Simulation summary

With PBEsol, we obtain for Si: the Si(001) surface with 1 C, 2 Si and 2 H added, structure 4456b7 an E_rel (start = 0) of -3.37 eV.